compound, space group, system, method, remark, result
spinel Ni2GeO4, -, "vanadium dopant on a germanium site, 1 in 4", r2SCAN, -, largest atomic spin magnetic moment 1.665 μ_B
Ti2NbCN2, I4/mmm, -, PET-MAD-S 1.6 (machine-learned potential), -, Voigt–Reuss–Hill shear modulus 160.8 GPa; isotropic Young's modulus in the Voigt–Reuss–Hill (VRH) scheme 400.1 GPa; elastic stiffness coefficient c11 462.2 GPa; elastic stiffness coefficient c12 209.4 GPa; elastic stiffness coefficient c13 109.7 GPa; elastic stiffness coefficient c33 566.1 GPa
HgZn4STe4, R3m, "(11-20) surface, 8.5 Å film", PET-OMat-S (machine-learned potential), -, surface energy per unit area 0.11 J m-2
monoclinic ordered MgMo0.5W0.5Se4, "P2, #3", -, TM, -, electronic density of states near the Fermi level (within about 0.4 eV) 0.347 states/eV per atom
trigonal Al3 Ir1 Mo3 Pt1, "P3, #143", -, PBEsol, -, cell volume per atom 14.9 Å³ per atom
monoclinic Co1 Ta1, "P2_1/m, #11", -, PBEsol, -, electronic density of states near the Fermi level (within about 0.4 eV) 0.665 states/eV per atom
Mg3Y3CuZn2, P-62m, "(10-10) surface, 6.4 Å film", r2SCAN+SOC, -, electronic density of states near the Fermi level (within about 0.2 eV) 1.031 states/eV per atom
tetragonal Nb1 Ru2 V1, "P4/mmm, #123", "neutral niobium monovacancy, 32-atom cell, from the pure elements", r2SCAN, -, formation energy E_f 2.53 eV
monoclinic Co1 Pt1 Se4, "P2/m, #10", -, r2SCAN+rVV10, -, cell volume per atom 19.1 Å³ per atom
YSc2Te4, C2/m, "(001) surface, 12.8 Å film", HSE03, -, electronic density of states near the Fermi level (within about 0.2 eV) 0.476 states/eV per atom
ScZn2, P6/mmm, -, HSE06, doubtful: it includes the strain energy of another functional's geometry, E_form -0.37 eV/atom
orthorhombic C2N2H5Cl, "Cmc2_1, #36", "two-dimensional crystal, 3 layers", TASK, doubtful, valence band maximum below the vacuum level 7.89 eV
rhombohedral Ga1 In6 N7, "R-3, #148", "mercury dopant on an indium site, 1 in 12", WC, doubtful: it includes the strain energy of another functional's geometry, energy of substitution 2.22 eV
orthorhombic B1 Nb2, "Pnnm, #58", -, r2SCAN, -, electronic density of states near the Fermi level (within about 0.4 eV) 0.704 states/eV per atom
monoclinic S3 Se1 Te2 Zn6, "Cm, #8", "neutral zinc monovacancy (site 3 of 6), 24-atom cell, from the pure elements", WC, doubtful: it includes the strain energy of another functional's geometry, formation energy E_f 2.84 eV
tetragonal Au2 V3, "I4/mmm, #139", -, r2SCAN+SOC, -, cell volume per atom 14.8 Å³ per atom
tetragonal Hf5 Rh1 Sb2(101) surface, "I4/mcm, #140", 4.9 Å film, HSE06, -, electronic density of states near the Fermi level (within about 0.2 eV) 0.636 states/eV per atom
tetragonal Au1 Ir1 Sn4(101) surface, "P4/mmm, #123", 3.8 Å film, r2SCAN+SOC, doubtful: it includes the strain energy of another functional's geometry, surface energy per unit area 0.63 J m-2
orthorhombic Ir1 Y1 Zn1(100) surface, "Cmcm, #63", 6.2 Å film, HSEsol, doubtful: it includes the strain energy of another functional's geometry, surface energy per unit area 1.57 J m-2
YScAuAg, -, "(110) film, about 10 Å thick, with Mg for the outermost Ag", LDA, -, electron work function 3.26 eV
6R-TaSe2, "R3m, #160", "nitrogen dopant on a selenium site (site 3 of 4), 1 in 16", rev-vdW-DF2, -, electronic density of states near the Fermi level (within about 0.4 eV) 0.542 states/eV per atom
orthorhombic Rh5 Ru1 Y6, "Cmmm, #65", "neutral yttrium-on-rhodium antisite defect (site 1 of 3), 36-atom cell", r2SCAN+SOC, -, electronic density of states near the Fermi level (within about 0.4 eV) 0.430 states/eV per atom
tetragonal Rh1 Ru4 Sc5, "P4/mmm, #123", "zirconium dopant on a scandium site (site 2 of 3), 1 in 20", r2SCAN, -, energy of substitution -0.63 eV
Sr3YAu4Al4, Pm, -, r2SCAN, -, E_form -0.70 eV/atom
tetragonal Cu1 Ir4 La2 P3, "P-4m2, #115", "antimony dopant on a phosphorus site (5-fold site), 1 in 9", PET-OMat-S (machine-learned potential), -, energy of substitution 1.18 eV
Zr4Ru, I4/m, -, r2SCAN, -, electronic density of states near the Fermi level (within about 0.4 eV) 1.016 states/eV per atom
orthorhombic Ba1 Cu1 Sc1 Te3, "Cmcm, #63", -, PBEsol, -, cell volume per atom 28.1 Å³ per atom
monoclinic Hf3 Pt1 S8, "P2/m, #10", "two-dimensional crystal, 2 layers", r2SCAN+D3(BJ), -, electron effective mass m* 0.57 m_e
tetragonal C1 Hf1 N3 Zr3(110) surface, "P4mm, #99", 9.1 Å film, r2SCAN, -, electron work function 2.28 eV
hexagonal Au3 Ca2 Zn6(10-10) surface, "P-62m, #189", 19.8 Å film, r2SCAN, -, average nearest-neighbor distance ⟨dNN⟩ 2.649 angstrom; film thickness (nucleus to nucleus) 18.42 angstrom; minimum interatomic distance 2.511 angstrom
hexagonal At1 O1 Tl3(11-20) surface, "P6_3/mmc, #194", 10.8 Å film, HSE06, -, calculated minimum vertical band gap 2.135 eV
monoclinic As2 Be1, "C2/c, #15", "antimony dopant on an arsenic site (site 2 of 5), 1 in 16", SevenNet-0 (machine-learned potential), -, energy of substitution 0.24 eV